{"formula": "K2BaInAs2", "sg": "#26", "xc": "r2SCAN+rVV10", "absorption cross section per unit volume of a small sphere in water from 400 to 700 nm [μm²/μm³]": 11, "absorption cross section per unit volume of a small sphere in water from 700 to 1350 nm [μm²/μm³]": 5.0}
{"formula": "Ti2Rh6H", "sg": "#225", "xc": "r2SCAN", "absorption cross section per unit volume of a small sphere in water from 400 to 700 nm [μm²/μm³]": 6.4, "absorption cross section per unit volume of a small sphere in water from 700 to 1350 nm [μm²/μm³]": 2.9}
{"formula": "Co4Ga", "sg": "I4/m", "xc": "r2SCAN", "absorption cross section per unit volume of a small sphere in water from 400 to 700 nm [μm²/μm³]": 19, "absorption cross section per unit volume of a small sphere in water from 700 to 1350 nm [μm²/μm³]": 4.4}
{"formula": "LaY2Sn7", "sg": "#65", "xc": "r2SCAN", "absorption cross section per unit volume of a small sphere in water from 400 to 700 nm [μm²/μm³]": 14, "absorption cross section per unit volume of a small sphere in water from 700 to 1350 nm [μm²/μm³]": 3.4}
{"formula": "CaRh4Zn8", "sg": "#139", "xc": "r2SCAN", "absorption cross section per unit volume of a small sphere in water from 400 to 700 nm [μm²/μm³]": 23, "absorption cross section per unit volume of a small sphere in water from 700 to 1350 nm [μm²/μm³]": 5.7}
{"formula": "Ca3IrC4", "sg": "#12", "xc": "r2SCAN", "absorption cross section per unit volume of a small sphere in water from 400 to 700 nm [μm²/μm³]": 12, "absorption cross section per unit volume of a small sphere in water from 700 to 1350 nm [μm²/μm³]": 8.7}
{"formula": "HfPd5", "sg": "Cmmm", "xc": "r2SCAN", "absorption cross section per unit volume of a small sphere in water from 400 to 700 nm [μm²/μm³]": 11, "absorption cross section per unit volume of a small sphere in water from 700 to 1350 nm [μm²/μm³]": 4.9}
{"formula": "Sc3RuGa2", "sg": "#123", "xc": "r2SCAN", "absorption cross section per unit volume of a small sphere in water from 400 to 700 nm [μm²/μm³]": 12, "absorption cross section per unit volume of a small sphere in water from 700 to 1350 nm [μm²/μm³]": 3.4}
{"formula": "Li4Mg2HgTl", "sg": "#115", "xc": "r2SCAN", "absorption cross section per unit volume of a small sphere in water from 400 to 700 nm [μm²/μm³]": 21, "absorption cross section per unit volume of a small sphere in water from 700 to 1350 nm [μm²/μm³]": 3.3}
{"formula": "La2ScRh4P3", "sg": "#115", "xc": "r2SCAN", "absorption cross section per unit volume of a small sphere in water from 400 to 700 nm [μm²/μm³]": 10, "absorption cross section per unit volume of a small sphere in water from 700 to 1350 nm [μm²/μm³]": 5.3}
{"formula": "Sr2BiZnO5", "sg": "#36", "xc": "r2SCAN", "absorption cross section per unit volume of a small sphere in water from 400 to 700 nm [μm²/μm³]": 5.2, "absorption cross section per unit volume of a small sphere in water from 700 to 1350 nm [μm²/μm³]": 1.2}
{"formula": "Sr12Ag6In", "sg": "Im-3", "xc": "r2SCAN", "absorption cross section per unit volume of a small sphere in water from 400 to 700 nm [μm²/μm³]": 39, "absorption cross section per unit volume of a small sphere in water from 700 to 1350 nm [μm²/μm³]": 8.5}
{"formula": "Ni2SbSe3", "sg": "#166", "xc": "r2SCAN+rVV10", "absorption cross section per unit volume of a small sphere in water from 400 to 700 nm [μm²/μm³]": 19, "absorption cross section per unit volume of a small sphere in water from 700 to 1350 nm [μm²/μm³]": 5.0}
{"formula": "Cu2AgZn2", "sg": "C2/m", "xc": "r2SCAN", "absorption cross section per unit volume of a small sphere in water from 400 to 700 nm [μm²/μm³]": 24, "absorption cross section per unit volume of a small sphere in water from 700 to 1350 nm [μm²/μm³]": 0.86}
{"formula": "Y8GaTe4Se3", "sg": "#166", "xc": "r2SCAN+rVV10", "absorption cross section per unit volume of a small sphere in water from 400 to 700 nm [μm²/μm³]": 22, "absorption cross section per unit volume of a small sphere in water from 700 to 1350 nm [μm²/μm³]": 13}
{"formula": "RuRh4Ga5", "sg": "#123", "xc": "r2SCAN", "absorption cross section per unit volume of a small sphere in water from 400 to 700 nm [μm²/μm³]": 15, "absorption cross section per unit volume of a small sphere in water from 700 to 1350 nm [μm²/μm³]": 6.9}
{"formula": "CaAu6Zn3", "sg": "#1", "xc": "r2SCAN", "absorption cross section per unit volume of a small sphere in water from 400 to 700 nm [μm²/μm³]": 27, "absorption cross section per unit volume of a small sphere in water from 700 to 1350 nm [μm²/μm³]": 2.7}
{"formula": "Y3Ir7B2", "sg": "#166", "xc": "r2SCAN", "absorption cross section per unit volume of a small sphere in water from 400 to 700 nm [μm²/μm³]": 12, "absorption cross section per unit volume of a small sphere in water from 700 to 1350 nm [μm²/μm³]": 3.4}
{"formula": "Ca3Ni4Al7", "sg": "#12", "xc": "r2SCAN", "absorption cross section per unit volume of a small sphere in water from 400 to 700 nm [μm²/μm³]": 19, "absorption cross section per unit volume of a small sphere in water from 700 to 1350 nm [μm²/μm³]": 4.7}
{"formula": "Y3P2S", "sg": "#71", "xc": "r2SCAN", "absorption cross section per unit volume of a small sphere in water from 400 to 700 nm [μm²/μm³]": 8.3, "absorption cross section per unit volume of a small sphere in water from 700 to 1350 nm [μm²/μm³]": 22}
{"formula": "Mg3Zn4Ga2", "sg": "#12", "xc": "r2SCAN", "absorption cross section per unit volume of a small sphere in water from 400 to 700 nm [μm²/μm³]": 7.4, "absorption cross section per unit volume of a small sphere in water from 700 to 1350 nm [μm²/μm³]": 3.5}
{"formula": "CaCu6Ga6", "sg": "Immm", "xc": "r2SCAN", "absorption cross section per unit volume of a small sphere in water from 400 to 700 nm [μm²/μm³]": 12, "absorption cross section per unit volume of a small sphere in water from 700 to 1350 nm [μm²/μm³]": 3.4}
{"formula": "Pd2Pt2Cu", "sg": "#166", "xc": "r2SCAN", "absorption cross section per unit volume of a small sphere in water from 400 to 700 nm [μm²/μm³]": 16, "absorption cross section per unit volume of a small sphere in water from 700 to 1350 nm [μm²/μm³]": 2.8}
{"formula": "V2NiRh3", "sg": "Cmmm", "xc": "r2SCAN", "absorption cross section per unit volume of a small sphere in water from 400 to 700 nm [μm²/μm³]": 7.1, "absorption cross section per unit volume of a small sphere in water from 700 to 1350 nm [μm²/μm³]": 2.2}
{"formula": "TaPt8Ga2", "sg": "#12", "xc": "r2SCAN", "absorption cross section per unit volume of a small sphere in water from 400 to 700 nm [μm²/μm³]": 10, "absorption cross section per unit volume of a small sphere in water from 700 to 1350 nm [μm²/μm³]": 4.3}
{"formula": "PtSiBi", "sg": "#166", "xc": "r2SCAN+rVV10", "absorption cross section per unit volume of a small sphere in water from 400 to 700 nm [μm²/μm³]": 15, "absorption cross section per unit volume of a small sphere in water from 700 to 1350 nm [μm²/μm³]": 5.4}
{"formula": "CaZn3Ga2", "sg": "#71", "xc": "r2SCAN", "absorption cross section per unit volume of a small sphere in water from 400 to 700 nm [μm²/μm³]": 10, "absorption cross section per unit volume of a small sphere in water from 700 to 1350 nm [μm²/μm³]": 4.1}
{"formula": "LaNiIrGa2", "sg": "#119", "xc": "r2SCAN", "absorption cross section per unit volume of a small sphere in water from 400 to 700 nm [μm²/μm³]": 20, "absorption cross section per unit volume of a small sphere in water from 700 to 1350 nm [μm²/μm³]": 6.1}
{"formula": "CsPb(CO3)2", "sg": "#15", "xc": "r2SCAN", "absorption cross section per unit volume of a small sphere in water from 400 to 700 nm [μm²/μm³]": 12, "absorption cross section per unit volume of a small sphere in water from 700 to 1350 nm [μm²/μm³]": 18}
{"formula": "Y3Ag4Si4", "sg": "#71", "xc": "r2SCAN", "absorption cross section per unit volume of a small sphere in water from 400 to 700 nm [μm²/μm³]": 17, "absorption cross section per unit volume of a small sphere in water from 700 to 1350 nm [μm²/μm³]": 7.3}
{"formula": "Y2CuSb4", "sg": "#115", "xc": "r2SCAN+rVV10", "absorption cross section per unit volume of a small sphere in water from 400 to 700 nm [μm²/μm³]": 17, "absorption cross section per unit volume of a small sphere in water from 700 to 1350 nm [μm²/μm³]": 5.8}
{"formula": "Ag2CuSbSe4", "sg": "I-42m", "xc": "r2SCAN+rVV10", "absorption cross section per unit volume of a small sphere in water from 400 to 700 nm [μm²/μm³]": 9.7, "absorption cross section per unit volume of a small sphere in water from 700 to 1350 nm [μm²/μm³]": 8.2}